DFT results

DFT (r2SCAN) gives tetragonal Ga2CS [I-42d] ((100) plane strained biaxially by -3.6%, remaining dimensions unchanged) a lowest zone-center optical phonon frequency (negative if imaginary) of 116.7 cm-1, an average ε∞ of 7.091 and an orientationally averaged refractive index in the long-wavelength limit of 2.663.